With r2SCAN+rVV10, we obtain for HgZn3STe3 (Amm2) a ΔEf of -0.5 eV per atom.

Calculations on orthorhombic HfTiTe4 (Imma) with PBEsol yield a ΔEf of -0.7 eV per atom.

Calculations on NiCu8 (I4/mmm) with r2SCAN yield a ΔEf of 0.0 eV per atom.

With PBEsol, we obtain for monoclinic Nb4Pd7Pt5 (Cm) a ΔEf of -0.6 eV per atom.

With PBEsol, we obtain for tetragonal KRbZrCl4Br2 (I-4) a ΔEf of -1.9 eV per atom.

With MS-PBEl, we obtain for Ti8Al2C3N3 (P3m1) (remark: doubtful: it includes the strain energy of another functional's geometry) a ΔEf of -1.1 eV per atom.

With PBEsol, we obtain for La3MnInS7 (P63) (remark: not the ground state) a ΔEf of -1.6 eV per atom.

With MACE-MPA-0 (machine-learned potential), we obtain for trigonal SrAlSi2 (P-3m1) a ΔEf of -0.3 eV per atom.

Calculations on monoclinic K2TiBr4I2 (C2/m) with PBEsol yield a ΔEf of -1.5 eV per atom.

With HSE06, we obtain for hexagonal CaVB4 (P6/mmm) (remark: doubtful: it includes the strain energy of another functional's geometry) a ΔEf of -0.5 eV per atom.

With PBEsol, we obtain for triclinic Al7GaN4P4 (P1) (remark: doubtful: it relaxed to a cell whose proportions differ from the given one's by over 8%) a ΔEf of -0.8 eV per atom.

With HSE06, we obtain for LaYO3 (R-3) a ΔEf of -3.6 eV per atom.

With WC, we obtain for rhombohedral La2CuAl6Si4 (R-3m) (remark: doubtful: it includes the strain energy of another functional's geometry) a ΔEf of -0.4 eV per atom.

Calculations on tetragonal Hf4Se (I-42d) with r2SCAN yield a ΔEf of -0.5 eV per atom.

With r2SCAN+SOC, we obtain for orthorhombic Cd5S2Te3 (Imm2) (remark: doubtful: it includes the strain energy of another functional's geometry) a ΔEf of -0.6 eV per atom.

With HSE06, we obtain for hexagonal LuIrAl (P-62m) (remark: doubtful: it includes the strain energy of another functional's geometry) a ΔEf of -1.0 eV per atom.